PBEsol predicts that In3AlP3As (space group Aem2) (-1% uniaxial strain along [010]) has a V/N of 24.5 Å^3/atom.